amorphous indium-gallium oxide (1:5 In:Ga), O atom (bonded to 1 In and 2 Ga; 2.82 Å from the defect) at an O vacancy with one H 4.1 Å away (charge +1; as H on metal; the missing O was bonded to 3 Ga; the metals nearest to the vacant site are Ga at 2.2 Å, Ga at 2.6 Å, Ga at 2.9 Å, Ga at 3.1 Å and Ga at 3.1 Å) by DFT-r2SCAN (remark: not checked against measurements; a learned potential made the glass; without the cell's charged background, about 0.2 eV higher per unit of positive charge; with the core hole its sign may differ) -> initial-state ΔBE(O 1s) vs. the O mean in the defect-free film 0.11 eV, initial-state ΔBE(O 1s) vs. the same atom without the defect -0.13 eV
(0001)-oriented β-Si3N4 with 6.0 NH2 and 6.0 NH surface species per nm², band of the antisymmetric Si-N stretch of NH2 bonded to two Si (mixed with the bend of NH bonded to two Si; 2 modes per cell) at the reacting site after the step N-MoF5* + N2H4 → N-MoF4(NHNH2)* + HF (earlier: MoF6 binds at N-H and loses F as HF; one surface proton had also moved), A_cell = 1.5 nm² by rev-vdW-DF2 (remark: not checked against measurements; the product may have lower forms; less sure, as it couples to atoms that were held) -> IIR per cell (E ⊥ surface) 4.6 km/mol
Ta3N5 (amorphous), reaction Ta-N + CH3OH → Ta-OCH3 + H-N of one molecule with one Ta-N bond, at the bond with the lowest-energy activated complex found by r²SCAN on r²SCAN+rVV10 geometries (remark: barely checked against measurements; a learned potential made the glass; probably about 0.2 eV too low, to judge by coupled cluster on molecules; the search is unsure in glasses with a metal; the molecule may have easier ways to react; the attacked bond doesn't fully break; includes the molecule's move from another atom, where it may react more easily) -> activation energy Ea from the lowest-energy pre-reaction state at the bond 0.52 eV
atomic O adsorbed on Si-terminated MnP-type RhSi(011) (axes b < a < c) precovered with 15.2 Si per nm², 1.58 nm² cell by optB88-vdW//rev-vdW-DF2 (remark: the same calculation in rev-vdW-DF2 missed its lab check on clean surfaces) -> E_form using H2O gas and H2 gas as references -1.29 eV, weakening of adsorption relative to the clean surface (positive if weaker) -1.30 eV
rutile TiO2 [P4_2/mnm, tetragonal], Ti-site W, N↑ − N↓ equivalent to 0 μB at q = +2 and 1 μB at q = +1 by DD-r²SCAN (remark: depends on the cell's size; from an extrapolated curve; such values missed their lab check) -> Franck–Condon relaxation energy in charge state +1 after a vertical transition from charge state +2 0.92 eV, S (q = +1, from the q = +2 geometry) 27
P substituting for Ti at the coincidence interface of C54 TiSi2(001) with two sheets of graphene, substituting for Ti 1.6 Å from the interface plane, one solute atom per 0.59 nm², matched at 1:4 surface cells, rotated by 0.1°, graphene strained by -2.8% and -3.4%, with a the shortest axis and c the longest by r²SCAN+rVV10 (remark: not checked against measurements; an idealized interface, with no sites tried inside the graphene; the solute relaxes over 1 Å off that site) -> E_seg relative to a substitutional site in bulk TiSi2 (negative if bound) -3.20 eV
adsorbate-free GaN(10-10), band of the antisymmetric Ga-N stretch of N bonded to three Ga and Si (mixed with the Ga-N stretch of N bonded to two C and Ga; the lower in wavenumber of 2 such; one mode per cell) at the reacting site after the step SiMe3(NMe2) → SiMe3* + NMe2*, A_cell = 1.0 nm² by rev-vdW-DF2 (remark: not checked against measurements; the product may have lower forms) -> IIR per cell (E ⊥ surface) 1.7 km/mol
interstitial hydrogen in amorphous indium silicon zinc oxide (In:Si:Zn = 3:1:2), realization no. 3 of the 145-atom cell, electron chemical potential at the CBM, atomic reference ½H2 by DFT-HSE06 (remark: a learned potential made the glass; the activation energy is too high, to judge by measurements on In-Ga-Zn oxides) -> E_f + Em (lowest formation energy, long-range migration barrier), q = +1 0.18 eV